Computed values

Compound	Space group	Theory	Formation enthalpy [eV per atom]
chromium neptunium chloride (CrNpCl<sub>6</sub>)	C2/m	r2SCAN+U+rVV10	-1.83